First-principles data

| Formula | Symmetry | Case | Theory | Remark | Result |
|---|---|---|---|---|---|
| HfZrO4 (hafnium zirconium oxide) | Pc, monoclinic | hafnium-site rhodium (Rh_Hf), μ_tot(q = -4) = 1 μB, μ_tot(q = -5) = 0 μB, q = -4 in a metastable atomic configuration | HISS | it has rearranged away from the named sites; one charge is never the lowest (negative U); such values missed their lab check | vertical electron photoionization energy of the defect in charge state -5 2.23 eV |
| wurtzite AlN | P6_3mc, hexagonal | complex formed by aluminum-site hafnium and a nitrogen monovacancy (Hf_Al–V_N), μ_tot(q = -1) = 1 μB, μ_tot(q = -2) = 0 μB | r2SCAN meta-GGA | such energies were too low in their lab check | vertical electron photoionization energy of the defect in charge state -2 1.21 eV; vertical photoluminescence energy for hole capture at charge -2 3.70 eV |
| bixbyite In2O3 | - | complex formed by interstitial fluorine and interstitial hydrogen (F_i–H_i), μ_tot(q = +1) = 1 μB, μ_tot(q = 0) = 0 μB | HSE06 hybrid DFT | the host also self-traps holes; such energies were too low in their lab check | vertical photoionization energy for hole emission from charge state +1 1.31 eV |
| β-Si3N4 | P63/m | interstitial Ta, net spin 1 μB at charge 0 and 0 μB at charge -1, in a metastable form at charge -1 | r2SCAN meta-GGA | one charge is never the lowest (negative U); such energies were too low in their lab check | vertical electron photoionization energy of the defect in charge state -1 0.95 eV; vertical photoluminescence energy for hole capture at charge -1 4.04 eV; vertical photoionization energy for hole emission from charge state 0 4.95 eV |
| hexagonal La2O3 | P-3m1, trigonal | lanthanum-site silicon (Si_La), μ_tot(q = +1) = 0 μB, μ_tot(q = 0) = 1 μB | DD-r2SCAN | one charge is never the lowest (negative U); depends on the cell's size; such values missed their lab check | vertical electron photoionization energy of the defect in charge state 0 1.92 eV |
| cubic Y2O3 | Ia-3, cubic | yttrium-site nickel (Ni_Y), Y site in a shell of 6 O, mean radius 2.28 Å, charge states -2 and -3 with net moments of 1 μB and 0 μB respectively, the -2 state being metastable | HSE06 hybrid DFT | it has rearranged away from the named sites; such energies were too low in their lab check | vertical electron photoionization energy of the defect in charge state -3 1.60 eV |
| alpha-Al2O3 | R-3c | Si on Al's site, net spin 0 μB at charge -1 and 1 μB at charge -2 | HSE06 hybrid DFT | it has rearranged away from the named sites; such energies were too low in their lab check | vertical electron photoionization energy of the defect in charge state -2 2.62 eV; vertical photoluminescence energy for hole capture at charge -2 5.50 eV |
| wurtzite ZnO | P6_3mc, hexagonal | zinc-site tin (Sn_Zn), μ_tot(q = +2) = 0 μB, μ_tot(q = +1) = 1 μB | DD-r2SCAN | such values missed their lab check | vertical electron photoionization energy of the defect in charge state +1 1.09 eV; vertical photoluminescence energy for hole capture at charge +1 2.26 eV |
| zinc-blende CdTe | F-43m | F on Te's site, net spin 1 μB at charge 0 and 0 μB at charge -1 | HSE06 hybrid DFT | one charge is never the lowest (negative U); it has rearranged away from the named sites; such energies were too low in their lab check | vertical electron photoionization energy of the defect in charge state -1 1.07 eV; vertical photoluminescence energy for hole capture at charge -1 0.43 eV |
| BN | F-43m | vanadium (V, which isn't a vacancy) on B's site, net spin 2 μB at charge 0 and 3 μB at charge -1 | HSE06 hybrid DFT | such energies were too low in their lab check | vertical electron photoionization energy of the defect in charge state -1 0.83 eV; vertical photoluminescence energy for hole capture at charge -1 4.96 eV |
| monoclinic HfO2 | P21/c | Si on Hf's site next to W on Hf's site, net spin 2 μB at charge -2 and 1 μB at charge -3, in a metastable form at charge -2 | HISS | the pair isn't bound at some charges; such values missed their lab check | vertical electron photoionization energy of the defect in charge state -3 1.32 eV |
| C-type Sc2O3 | - | interstitial hydrogen (H_i), μ_tot(q = +1) = 0 μB, μ_tot(q = 0) = 1 μB | HSE06 hybrid DFT | one charge is never the lowest (negative U); such energies were too low in their lab check | vertical electron photoionization energy of the defect in charge state 0 5.39 eV; vertical photoluminescence energy for hole capture at charge 0 0.32 eV |
| 3C-SiC | F-43m, cubic | silicon-site gold (Au_Si), μ_tot(q = -1) = 2 μB, μ_tot(q = -2) = 1 μB | r2SCAN meta-GGA | the spin is unsure; one charge would lose its carrier to a band; such energies were too low in their lab check | vertical electron photoionization energy of the defect in charge state -2 0.12 eV; vertical photoluminescence energy for hole capture at charge -2 1.61 eV |
| low quartz (SiO2) | - | complex formed by silicon-site carbon and an oxygen monovacancy (C_Si–V_O), μ_tot(q = -1) = 1 μB, μ_tot(q = -2) = 0 μB | r2SCAN meta-GGA | it has rearranged away from the named sites; one charge would lose its carrier to a band; such energies were too low in their lab check | vertical electron photoionization energy of the defect in charge state -2 1.33 eV; vertical photoluminescence energy for hole capture at charge -2 5.28 eV |
| C | Fd-3m | Se on C's site, net spin 0 μB at charge 0 and 1 μB at charge -1, in a metastable form at charge 0 | HISS | such values missed their lab check | vertical electron photoionization energy of the defect in charge state -1 0.62 eV; vertical photoluminescence energy for hole capture at charge -1 5.40 eV |
| beta-Ga2O3 | - | oxygen interstitial (O_i), μ_tot(q = -1) = 1 μB, μ_tot(q = -2) = 0 μB, q = -2 in a metastable atomic configuration | HSE06 hybrid DFT | one charge is never the lowest (negative U); such energies were too low in their lab check | vertical electron photoionization energy of the defect in charge state -2 3.05 eV |